compound, method, maximum eigenvalue of the hole effective-mass tensor [m₀], vertical energy spacing from the valence band edge to the next band below [eV], smallest energy separation to the next band among states near the valence band maximum [eV], depth of the highest opposite-spin valence state below the valence band maximum [eV]
yttrium zirconate pyrochlore, r2SCAN, 1.53, 0.00, 0.00, 0.00